| formula | symmetry | method | Raman shift of the strongest line [1/cm] | percent area of the most intense Raman band | differential Raman cross section per unit volume of the strongest line [×10⁻⁹ per cm per sr] | summed Raman efficiency ΣS_i (all peaks) [×10⁻⁹ per cm per sr] | average high-frequency dielectric constant ε∞ |
|---|---|---|---|---|---|---|---|
| Cu2Al2Te3Se | C2 | r²SCAN+rVV10 and r²SCAN | 152 | 28 | 1700 | 5900 | 8.25 |
| SrCaLaBiO₆ | Pc | r²SCAN | 610 | 41 | 410 | 1000 | 4.16 |
| GaGeAsSe | P3m1 | r²SCAN+rVV10 and r²SCAN | 136 | 56 | 9500 | 17000 | 9.14 |
| K2SnBr6 | P4/mnc | r²SCAN+rVV10 and r²SCAN | 186 | 67 | 1800 | 2600 | 3.42 |
| Bi₂GeO₅ | Cmc2₁ | r²SCAN | 97 | 23 | 290 | 1200 | 4.83 |
| Zn₃O(SO₄)₂ | P2₁/m | r²SCAN | 1027 | 39 | 94 | 240 | 2.81 |
| SrCaMgSbP | Cmc2₁ | r²SCAN+rVV10 and r²SCAN | 56 | 17 | 440 | 2600 | 7.92 |
| barium strontium palladium oxide BaSrPdO₃ | Imm2 | r²SCAN | 319 | 40 | 1800 | 4500 | 5.39 |